Calculated properties

DFT-HSE06 predicts that the (11-20) face of trigonal Zr3Ta2AlC2 (P3m1) (6.3 Å film) (remark: doubtful: it includes the strain energy of another functional's geometry) has a surface energy per unit area of 2.41 J/m2.

AM05 gives the (010) surface of LaPd8In2 (P-1) (12.3 Å film) (remark: doubtful: it includes the strain energy of another functional's geometry) a surface energy per unit area of 1.45 J/m2.

AM05 gives the (100) face of monoclinic LiAuS2 (C2/m) (16.8 Å film) a surface energy per unit area of 0.24 J/m2.

DFT-r2SCAN gives the (110) surface of BaCu4P2 (C2/m) (3.8 Å film) a surface energy per unit area of 0.94 J/m2.